When tetragonal B₂GaInN₄ (space group I-42m, No. 121) (-1.6% uniaxial strain along [001]) is calculated with PBEsol, the strain energy is 2.558 meV per atom and the axial stress under uniaxial loading (tensile positive) is -5.304 GPa.
We ran PET-OMat-S (machine-learned potential) on tetragonal P₃Y₂Zr (space group I4/mmm, No. 139) (+1% biaxial strain in the (001) plane, other dimensions held) and found that its strain energy is 3.362 meV per atom and its half-trace of the in-plane stress tensor (compression negative) is 2.494 GPa.